Rh [Fm3̄m, no. 225], spin-restricted; DFT-r2SCAN; density: 12.46 g/cm^3; cohesive energy of the solid: 5.44 eV/atom; density of states at the Fermi level: 1.244 per eV per atom; vs experiment: Rh (Fm-3m): density = 12.41 g/cm³ (at STP), cohesive energy = 556.9 kJ/mol (atomisation enthalpy at 298 K)
Os₂Bi₂O₇ pyrochlore; DFT-r2SCAN; density: 10.80 g/cm^3; E_hull (compound itself excluded from the hull): 70 meV atom⁻¹; cohesive energy of the solid: 4.84 eV/atom; density of states at the Fermi level: 0.24 per eV per atom